K₄AgCl₅ in I4, No. 79; DFT (PBEsol); lowest optical phonon at the zone centre (negative if imaginary) 39.63 cm⁻¹
MgLaPt₂Al₂ in P3̄m1, No. 164; MACE-MPA-0 (machine-learned potential); lowest optical phonon at the zone centre (negative if imaginary) 58.80 cm⁻¹
Li₃OsO₄ in C2/m, No. 12; SevenNet-l3i5 (machine-learned potential) (remark: not the ground state); lowest optical phonon at the zone centre (negative if imaginary) 116.0 cm⁻¹
Ba2GeBi2 in C2/m; PET-OMAD-S+D3(BJ) (machine-learned potential); lowest optical phonon at the zone centre (negative if imaginary) 26.19 cm⁻¹
Ti₃MoC₃N in R3m, No. 160; DFT (PBEsol); lowest optical phonon at the zone centre (negative if imaginary) 140.6 cm⁻¹
GaTaO4 in I41md; MACE-MPA-0 (machine-learned potential); lowest optical phonon at the zone centre (negative if imaginary) 96.02 cm⁻¹
Ag₂Cu₃ in P4/mmm, No. 123; PET-OMAD-S (machine-learned potential); lowest optical phonon at the zone centre (negative if imaginary) 48.33 cm⁻¹
BaMgCuAs₂ in I4̄m2, No. 119; MACE-MPA-0 (machine-learned potential); lowest optical phonon at the zone centre (negative if imaginary) 61.31 cm⁻¹
BaIn₄Sb₂ in C2/m, No. 12; DFT (PBEsol); lowest optical phonon at the zone centre (negative if imaginary) 31.13 cm⁻¹
MnPdNiGa in I4̄m2, No. 119; DFT (PBEsol); lowest optical phonon at the zone centre (negative if imaginary) 135.6 cm⁻¹
MnNi₄Ge in C2/m, No. 12; PET-OMat-S (machine-learned potential); lowest optical phonon at the zone centre (negative if imaginary) 147.6 cm⁻¹
Y₂ScGaN₄ in C2/m, No. 12; DFT (PBEsol); lowest optical phonon at the zone centre (negative if imaginary) -46.68 cm⁻¹
MgCd₂Sn₂Se₅ in R3m, No. 160; MACE-MPA-0 (machine-learned potential); lowest optical phonon at the zone centre (negative if imaginary) 29.38 cm⁻¹
MoPtNi2 in I-4m2; SevenNet-0 (machine-learned potential) (remark: doubtful: it relaxed to a cell whose proportions differ from the given one's by over 8%); lowest optical phonon at the zone centre (negative if imaginary) 123.1 cm⁻¹
TiVSi₄ in C2/m, No. 12; SevenNet-l3i5 (machine-learned potential); lowest optical phonon at the zone centre (negative if imaginary) 135.0 cm⁻¹
MoCoGa in F4̄3m, No. 216; MACE-MPA-0 (machine-learned potential); lowest optical phonon at the zone centre (negative if imaginary) 181.6 cm⁻¹
ZrRuIn in Cmcm; DFT (PBEsol); lowest optical phonon at the zone centre (negative if imaginary) 108.2 cm⁻¹
Mg₃Y₃CuZn₂ in P6̄2m, No. 189; DFT (PBEsol); lowest optical phonon at the zone centre (negative if imaginary) 94.34 cm⁻¹
Mn₂TiS₄ in Cm, No. 8; DFT (r2SCAN) (remark: doubtful); lowest optical phonon at the zone centre (negative if imaginary) 96.09 cm⁻¹
ZnAl3 in C2/m; DFT (PBEsol); lowest optical phonon at the zone centre (negative if imaginary) 84.97 cm⁻¹
RbGeF₂Cl in P2₁/m, No. 11; DFT (PBEsol); lowest optical phonon at the zone centre (negative if imaginary) 31.73 cm⁻¹
Pd₂P in Fm3̄m, No. 225; DFT (PBEsol); lowest optical phonon at the zone centre (negative if imaginary) 163.9 cm⁻¹
NiIn₆Bi₂ in P6̄2m, No. 189; DFT (PBEsol); lowest optical phonon at the zone centre (negative if imaginary) 34.61 cm⁻¹
Au₂GeBi₂ in P1̄, No. 2; SevenNet-l3i5 (machine-learned potential); lowest optical phonon at the zone centre (negative if imaginary) 13.24 cm⁻¹
Ta₃Ru₄Al in P4/mmm, No. 123; DFT (PBEsol); lowest optical phonon at the zone centre (negative if imaginary) 58.10 cm⁻¹
TiMnSb in P4/nmm; PET-OMat-S (machine-learned potential); lowest optical phonon at the zone centre (negative if imaginary) 101.7 cm⁻¹
Ti₂WSi₂ in P4/mbm, No. 127; PET-MAD-S 1.6 (machine-learned potential); lowest optical phonon at the zone centre (negative if imaginary) 98.55 cm⁻¹
HfTiSe4 in Imma; MACE-MPA-0 (machine-learned potential); lowest optical phonon at the zone centre (negative if imaginary) 39.93 cm⁻¹
BaRh₂In in R3̄m, No. 166; PET-OMat-S (machine-learned potential); lowest optical phonon at the zone centre (negative if imaginary) 44.08 cm⁻¹
Nb7Ir6 in R-3m; PET-OMAD-S (machine-learned potential); lowest optical phonon at the zone centre (negative if imaginary) 21.91 cm⁻¹
V₂CS₂ in P3̄m1, No. 164; rVV10; lowest optical phonon at the zone centre (negative if imaginary) 160.7 cm⁻¹
ScPtAg in P4/nmm; PET-MAD-S 1.6 (machine-learned potential); lowest optical phonon at the zone centre (negative if imaginary) 46.01 cm⁻¹